First-principles data

diffusion of the substitutional Cl–Al-vacancy pair along the Σ3 (111)[1-10] STGB of CsCl-type RhAl by DFT (PBEsol) (remark: not checked against measurements) → defect segregation energy with respect to bulk RhAl (negative = bound) -1.75 eV